{"formula": "Sn3S5Se", "sg": "P3m1", "xc": "DFT-LDA", "directionally averaged hole effective mass (harmonic mean) [m_e]": 0.542}